First-principles data

When NiZnInAs (P3m1, #156) is calculated with GGA-PBE (remark: without LO-TO splitting), the highest optical phonon frequency at Γ is 227 cm⁻¹. When Cu2GaInO4 (P-3m1, #164) is calculated with GGA-PBEsol, the elastic modulus C33 is 413.9 GPa and the elastic modulus C44 is 22.60 GPa. When tetragonal cesium perrhenate (I41/amd, #141) is calculated with DFT-LDA (remark: doubtful), the harmonic mean of the directional hole effective masses is 3.446 m_0. We ran GGA-PBEsol on Co (Fm-3m) and found that its K0 is 242 GPa. Experiment gives it a bulk modulus of 187 GPa (fcc). When CoCu2Sn (P-6m2, #187) is calculated with PET-OMat-S (machine-learned potential) (remark: not the ground state; without LO-TO splitting), the highest optical phonon frequency at Γ is 277 cm⁻¹. When HfSnO4 (Cmmm, #65) (+2.4% uniaxial strain along [100]) is calculated with r²SCAN, the calculated min. direct gap is 2.915 eV. When vanadium monoboride (Fm-3m, #225) is calculated with PW91, the DOS within ~0.2 eV of EF is 0.270 states/eV per atom and the average vF is 4.214 10⁵ m/s. We ran BLYP on RuCo (R-3m, #166) (remark: not the ground state) and found that its net magnetization is 0.51 μB per atom. When AlB2N3 (Fmm2, #42) is calculated with rVV10, the lowest zone-center optical phonon frequency (negative if imaginary) is 95.86 cm⁻¹. We ran PBE+D3(BJ) on ordered AlAs0.5Sb0.5 (R3m, #160) (remark: without LO-TO splitting) and found that its highest optical phonon frequency at Γ is 362 cm⁻¹. When TiNbO4 (Pmn21, #31) is calculated with SevenNet-l3i5 (machine-learned potential), the lowest zone-center optical phonon frequency (negative if imaginary) is 70.09 cm⁻¹. We ran SevenNet-l3i5+D3(BJ) (machine-learned potential) on CSiO4 (C2221, #20) and found that its enthalpy of formation is -1.83 eV atom⁻¹. We ran GGA-PBEsol on Co2Pt2VGe (P-6m2, #187) (remark: doubtful) and found that its net magnetization is 0.30 μB per atom. We ran MACE-MPA-0 (machine-learned potential) on Pb2HfTiO6 (P4mm, #99) and found that its lowest zone-center optical phonon frequency (negative if imaginary) is -92.92 cm⁻¹. We ran GGA-PBEsol on Ge2SiN4 (Cc, #9) (-1.5% biaxial strain in the (100) plane) and found that its lattice parameter a is 6.792 Å, its lattice constant b is 9.307 Å, its c-axis lattice parameter is 5.700 Å, its crystal density is 5.180 g/cm³, its ⟨dNN⟩ is 1.772 Å and its minimum first-shell distance around Ge is 1.813 Å. We ran GGA-PBE on ZrSiC2 (P3m1, #156) (P3m1 order with 12% unlike pairs) and found that its atomic volume is 13.4 Å3/atom.